DFT results

Formula; Symmetry; System; Method; Remark; Result
silicon; Fd3̄m; (111) surface, 28.3 Å slab, cut between atomic planes 2.36 Å apart, reconstructed in a cell of 3.85 × 6.66 Å, for the Si atom 1.24 Å below the outermost atom; r2SCAN; -; "Bader charge 0.05 e; closest Si–Si separation 2.311 Å"
tantalum nitride; Fm3̄m; (100) surface, 15.4 Å slab, cut between atomic planes 2.20 Å apart, with Ta and N outermost on both sides, reconstructed in a cell of 4.40 × 4.40 Å, for the outermost N atom; r2SCAN; "in r2SCAN the structure is unstable, or nearly so, even before it's strained; may depend on the slab's thickness; r2SCAN probably overstates the clean faces' magnetism"; "Bader charge -1.76 e; shortest nitrogen-tantalum distance 2.222 Å"
NiAl; Pm-3m; (100) surface, 17.2 Å slab, with a stepped cut in a cell of 2.86 × 5.72 Å, for the outermost Al atom; r2SCAN; r2SCAN probably overstates the clean faces' magnetism; "Bader charge 1.14 e; shortest aluminum-nickel distance 2.411 Å"
ruthenium aluminide; Pm3̄m; (100) surface, 17.9 Å slab, cut between atomic planes 1.49 Å apart, with Ru outermost on one side and Al on the other, reconstructed in a cell of 4.22 × 4.22 Å, on the side cut with Ru outermost, for the Al atom 1.47 Å below the outermost atom; r2SCAN; r2SCAN probably overstates the clean faces' magnetism; "Bader charge 2.02 e; shortest aluminum-ruthenium distance 2.459 Å; atomic magnetic moment 0.02 Bohr magnetons"
ZrC; Fm-3m; (110) surface, 16.7 Å slab, with a stepped cut in a cell of 4.71 × 6.66 Å, for the outermost Zr atom; r2SCAN; -; "Bader charge 1.86 e; shortest zirconium-carbon distance 2.152 Å"
zinc sulfide; F4̄3m; (111) surface, 18.7 Å slab, with a stepped cut in a cell of 7.63 × 7.63 Å at 60°, on one of the slab's two faces, for the S atom 0.81 Å below the outermost atom; r2SCAN; may depend on the slab's thickness; "Bader charge -0.97 e; shortest sulfur-zinc distance 2.275 Å"
calcium fluoride; Fm3̄m; (110) surface, fluorite-type structure, 15.4 Å slab, with a stepped cut in a cell of 3.84 × 10.87 Å, for the Ca atom 0.18 Å below the outermost atom; r2SCAN; -; "Bader charge 1.69 e; shortest calcium-fluorine distance 2.22 Å"
WSi2; I4/mmm; (100) surface, C11b structure, 16.1 Å slab, with a stepped cut in a cell of 3.21 × 15.60 Å, for the W atom 0.01 Å below the outermost atom; r2SCAN; -; "Bader charge 0.05 e; shortest tungsten-silicon distance 2.512 Å"